First-principles data

* tetragonal lithium zinc germanide (Li4Zn3Ge) (P-4m2): GGA-PBEsol calculated density 4.45 g cm⁻³, total DOS at the Fermi energy 0.21 per eV per atom
* hexagonal potassium oxide (K2O2) (P-62m): r2SCAN meta-GGA calculated density 2.56 g cm⁻³, formation energy with respect to competing phases 26 meV/atom, cohesive energy E_c 3.00 eV per atom; vs experiment: K2O2 (Cmce): density = 2.4 g/cm³